Simulation summary

According to PBEsol, Al substituting for Zn (AlZn) in tetragonal barium gold zinc silicide (BaAuZn2Si) [I4mm, #107] (on 1 of 10 sublattice sites) has an energy of substitution of -0.27 eV.

According to HSE06, vanadium substituting for Mo (site 1 of 2) in monoclinic zinc molybdenum oxide (Zn3Mo2O9) [P2_1/m, #11] (on 1 of 4 sublattice sites) (remark: doubtful: a label or description may not fit the structure that was computed) has a calculated maximum gap around the Fermi energy of 3.896 eV.

According to rev-vdW-DF2, a thin (110)-oriented layer of tungsten arsenide (W5As4) (≈14 Å thick, As → Bi substitution at the outermost As sites) has a DOS within ~0.2 eV of EF of 0.561 states/eV per atom.

According to r2SCAN, the (010) surface of SrPtZn [Pnma] (8.9 Å film) has a surface energy of 0.93 J/m^2.